DFT results

When a W atom occupying a Ti lattice site (W_Ti) in Ti2AlC MAX phase [P6_3/mmc, #194] (1 in 16) is calculated with DFT-HSE06 (remark: doubtful: it includes the strain energy of another functional's geometry), the substitution energy E_sub is 0.9 eV. We ran BEEF-vdW on the (100) La3Mn2N5 surface [Immm, #71] (3.6 Å film) (remark: not the ground state) and found that its computed energy gap is 0.0 eV. We ran MACE-MPA-0 (machine-learned potential) on Rb2PdSe2 [Immm, #71] and found that its V/N is 31 Å^3/atom. When a neutral Te-on-Cd antisite in Pb2CdSTe2 [P-3m1] (24-atom cell) is calculated with DFT-HSE06 (remark: doubtful), the total spin magnetic moment of the cell is 0.250 Bohr magnetons and the largest local magnetic moment (spin contribution) is 0.062 Bohr magnetons. When a Si atom occupying a Pd lattice site (Si_Pd) in TiPdGe [P31m, #157] (1 in 9) is calculated with PET-OMat-S (machine-learned potential), the substitution energy E_sub is 1.4 eV. When TeP2O6F2 [P-3, #147] is calculated with SevenNet-l3i5+D3(BJ) (machine-learned potential), the minimum optical phonon frequency ω_min at the Γ point (imaginary modes negative) is -43.05 1/cm. We ran r²SCAN-L on the (100) Au2In surface [Cmc2_1, #36] (8.8 Å film) (remark: doubtful: the cells may differ in a second way, such as a distortion that only some of them made, so their differences needn't come from the stated change) and found that its density of states within about 0.2 eV of the Fermi energy is 0.396 states/eV per atom. When Hf2ZnC [R-3m, #166] is calculated with DFT (LDA) (remark: doubtful: it includes the strain energy of another functional's geometry), the E_form is -0.6 eV/atom. We ran PET-OMat-S (machine-learned potential) on neutral antisite Se on the Te sublattice (Se_Te) (site 1 of 6) in ordered W0.25Mo0.75Se0.5Te1.5 [Cm, #8] (24-atom cell, from the pure elements) (remark: doubtful: it includes the strain energy of another functional's geometry) and found that its defect formation enthalpy ΔH_f is -0.6 eV. We ran r²SCAN+SOC on Ta16V2N9 [C2/m] (close pair) and found that its density of states within about 0.4 eV of the Fermi energy is 0.395 states/eV per atom and its pair interaction energy E_int (negative values indicate attraction) is 0.002 eV. When the neutral vanadium vacancy (Vac_V) (site 1 of 2) in HfV6Ga6 [Immm, #71] (26-atom cell, from the pure elements) is calculated with rev-vdW-DF2 (remark: doubtful: it includes the strain energy of another functional's geometry), the defect formation enthalpy ΔH_f is 2.0 eV. We ran DFT-r2SCAN on the (100) surface of Th2Pd2In [P4/mbm] (3.9 Å film) and found that its electron work function is 3.2 eV.